First-principles data

At the PBE0-D3(BJ)/SMD//B3LYP-D4 level, the aqueous cleavage of the Si-Ge bond of SiH2(GeH3)-GeH3 (a cluster model of SiGe) by F⁻ with NH4⁺ (3 further explicit waters, etchant at 1 mol/L, its parts already together, direct path with no adduct) (remark: this method missed its lab check) shows a G_rel of the reactant complex (RC) at 25 °C, with the infinitely separated reactants set to zero of 26.7 kJ mol⁻¹, a Gibbs energy of the first intermediate relative to the separated reactants (with the bond broken and a new group on the center, 25 °C) of 78.0 kJ/mol, a Gibbs free energy of the second intermediate (bond cleaved, new group on the central atom) relative to the separated reactants at 25 °C of 84.8 kJ mol⁻¹, a Gibbs energy ΔG of transition state 3 (hydrogen transfer step) with respect to infinitely separated reactants at 25 °C of 92.6 kJ mol⁻¹ and a relative free energy of the product complex (PC) at 25 °C, with the sum of the isolated reactants set to zero of 5.2 kJ mol⁻¹. At the B2GP-PLYP-D3(BJ)//ωB97X-D3(BJ) level, the gas-phase dissociative electron attachment e⁻ + Rh(acac)(CO) → Rh(acac)⁻ + CO (acac: acetylacetonato) (remark: not checked against measurements; a ground state's spin is unsure) shows a reaction threshold energy from thermochemistry at 0 K of 2.00 eV. According to scalar-relativistic Hartree-Fock, an isolated pair of neutral Al and Cr atoms (lowest electronic state found, head-on collision, by centre-of-mass energy) (remark: not checked against measurements) has a distance of closest approach at 1 eV of 2.139 angstrom, a distance of closest approach at 3 eV of 1.875 angstrom, a distance of closest approach at 10 eV of 1.512 angstrom, a distance of closest approach at 30 eV of 1.203 angstrom, a distance of closest approach at 100 eV of 0.917 angstrom and a distance of closest approach at 300 eV of 0.661 angstrom. According to scalar-relativistic r2SCAN, a pair of neutral Br atoms in vacuum (lowest electronic state found, relative to the separated-atom limit) (remark: not checked against measurements) has an interaction energy at a separation of 1.3 Å of 43.38 eV, an interaction energy at a separation of 1.4 Å of 27.38 eV, an interaction energy at a separation of 1.5 Å of 16.65 eV, an interaction energy at a separation of 1.6 Å of 9.519 eV, an interaction energy at a separation of 1.8 Å of 1.796 eV and an interaction energy at a separation of 2 Å of -1.273 eV. At the CCSD(T)//ωB97X-D3(BJ) level, the gas-phase DEA channel PO(OH) + e⁻ → PO + OH⁻ (remark: not checked against measurements) shows a reaction threshold energy from thermochemistry at 0 K of 2.94 eV. According to harmonic transition-state theory on r2SCAN+rVV10//rev-vdW-DF2, Rh(CH3CH(CH2)CH3)(CO)2(ad) → Rh(CO)2(ad) + CH3CH(CH2)CH3(ad) on RhAl(110) (Al/Rh termination) (remark: the same calculation in rev-vdW-DF2 missed its lab check on barriers) has a log10 of the forward rate constant in s⁻¹ at 200 °C of 8.4, a log10 of the forward rate constant in s⁻¹ at 300 °C of 9.2, a log10 of the forward rate constant in s⁻¹ at 400 °C of 9.8 and a 300 °C reverse rate constant per site at unit coverages, log10(k/s⁻¹) of 5.9. At the DFT (r2SCAN) level, the H-Si pair (H_i–Si_C) in 4H-carborundum (4H polytype, charge +1, Cs symmetry, local vibrational mode: the 2nd highest of 3) shows a harmonic vibrational frequency of 1045 cm^-1. At the transition-state theory on RPBE with r2SCAN+rVV10's prefactor level, a single Sn adatom on the Ag(111) surface (remark: the same calculation in r2SCAN+rVV10 missed its lab check on barriers; only a scale, as the barrier is under 3 kT) shows a jump rate per path along the easiest diffusion direction at 25 °C of 2.7e+11 s⁻¹, a jump rate per path along the easiest diffusion direction at 100 °C of 3.6e+11 s⁻¹, a jump rate per path along the easiest diffusion direction at 250 °C of 5.2e+11 s⁻¹ and a jump rate per path along the easiest diffusion direction at 400 °C of 6.3e+11 s⁻¹. According to hybrid DFT (HSE06), a N-on-Se substitution in hexagonal cadmium(II) selenide (remark: spin-orbit coupling matters here, and is left out; a lower state may be missing; not checked against measurements) has a (0/-1) thermodynamic transition level above the valence band edge of 0.40 eV and a (0/-1) thermodynamic transition level below the conduction band edge of 1.18 eV. At the DD-RSH-CAM level, Ce on Ti's site in anatase TiO2 [I41/amd] shows a nearest-neighbour Ce–O distance, charge state +4 of 2.06 angstrom, an off-center distance of the Ce dopant, charge state +4 of 0.19 angstrom, a nearest-neighbour Ce–O distance, charge state +3 of 2.08 angstrom, an off-center distance of the Ce dopant, charge state +3 of 0.07 angstrom, a nearest-neighbour Ce–O distance, charge state +2 of 2.09 angstrom and an off-center distance of the Ce dopant, charge state +2 of 0.07 angstrom. According to a collision-limit estimate on ωB97M(2)//PBE0-D3(BJ), the gas-phase reaction ZrCl4(NCMe) → ZrCl4 + MeCN (NCMe: acetonitrile) (remark: not checked against measurements) has a log₁₀ of the upper-bound high-pressure-limit rate coefficient in s⁻¹ at 200 °C of 9.5, a log₁₀ of the upper-bound high-pressure-limit rate coefficient in s⁻¹ at 300 °C of 10.8 and a log₁₀ of the upper-bound high-pressure-limit rate coefficient in s⁻¹ at 400 °C of 11.7. According to ωB97M-V//r2SCAN+rVV10, Si3H8 adsorbed on amorphous SiO2 surface bearing 4.1 OH groups per nm² (supercell area of 1.45 nm²) (remark: not checked against measurements; one patch of a glass that a learned potential made; the slab has a lower form) has a molecular ΔE_ads (negative for binding) of -0.73 eV. At the ωB97M-V//ωB97X-D3(BJ) level, the gas-phase electron-impact dissociative ionization FeF2(CO) + e⁻ → CO⁺ + FeF2 + 2e⁻ (remark: not checked against measurements) shows a reaction threshold energy from thermochemistry at 0 K of 14.63 eV. According to r2SCAN+rVV10, a 5-layer stack of WSe2 in AbA CaC AbA BaB AcA stacking (sites lettered from the bottom, anions in capitals) has a lattice constant set equal to that of the freestanding monolayer of 3.303 angstrom. At the r2SCAN-D4/SMD//B3LYP-D4 with no outer waters level, the aqueous equilibrium [Ba(H2O)9]²⁺ + NH3 ⇌ [Ba(NH3)(H2O)8]²⁺ + H2O (remark: the same calculation in ωB97M-V/SMD missed its lab check; the method's mean absolute error on like measurements is 8.8 log units) shows a log10 of the complex formation constant at 25 °C of -1.2. According to HSE06-D3(BJ)//r2SCAN+rVV10, RuO4 adsorbed on amorphous Si2N2O substrate exposing 1.7 NH2, 3.4 OH and 3.4 NH sites per square nanometer (supercell area of 1.18 nm²) (remark: not checked against measurements; an electron probably moves on adsorption; one patch of a glass that a learned potential made; the slab has a lower form) has a molecular ΔE_ads (negative for binding) of -0.55 eV.